First-principles data

Bi12MnO20 (space group C2) by r2SCAN+U => principal component of the electric field gradient at the manganese site -8.55 ×10²¹ V/m², asymmetry parameter of the electric field gradient at Mn 0.95, magnitude of CQ(Mn) 68.3 MHz, highest Mn NQR frequency 18.2 MHz